First-principles data

Formula, Case, Functional, Remark, per-cell infrared absorption intensity for light polarized normal to the surface [km/mol]
bare buckled-dimer Si(100)-p(2×2) surface, "band of the antisymmetric C-H stretch of CH3 bonded to C (mixed with the antisymmetric C-H stretch of CH3 bonded to N; 8 modes per cell) at the reacting site after the step Hf(NEtMe)4 → Hf(NEtMe)3* + NEtMe*, 1.2 nm² supercell", r2SCAN+rVV10, "not checked against measurements; this method's intensities are noisy on Si and Ge, and weak ones by twofold or more; the product may have lower forms", 33